First-principles data

Task: estimate the r2SCAN+rVV10 result for the (111) surface of Li2Sc2O (Fd-3m).
Answer: specific surface energy 0.79 J/m²

Task: estimate the r²SCAN result for a (0001)-oriented surface of ZnGeTeO₆ (P312) (remark: may be polar).
Answer: specific surface energy 1.84 J/m²

Q: What does r²SCAN give for a (112)-oriented surface of intermetallic TiW₃ (Immm)?
A: The specific surface energy is 3.08 J/m².

Q: What does r²SCAN give for a (210)-oriented surface of HfSF (P2₁3)?
A: The specific surface energy is 0.14 J/m².